Computed values

TaN in P-6m2, no. 187, Zn impurity, chemical-potential range limited by precipitation of the pure elements or by vacancies forming spontaneously, without other compounds as competing phases by DFT-r2SCAN (remark: this method missed its lab check; may not be converged with the cell's size; this route is in doubt) -> equilibrium E_a for N-vacancy-assisted diffusion from the ground-state site, Ta-rich 8.01 eV, equilibrium E_a for N-vacancy-assisted diffusion from the ground-state site, N-rich 15.97 eV